DFT results

* Cu interstitial near the amorphous Al2O3/amorphous InGa3Zn2O8 interface, d = 1.0 Å from interface 2 into a-InGa3Zn2O8, bonding: 4 O (q = +3), 2 O (q = +1): DFT-r2SCAN (remark: one site in one model; one charge is only metastable; the glass itself may hold the carrier; includes a wider rearrangement of the stack; the defect moves or rebonds away from this site; not converged with the cell's size) +2/+1 CTL referenced to the VBM of amorphous InGa3Zn2O8 1.72 eV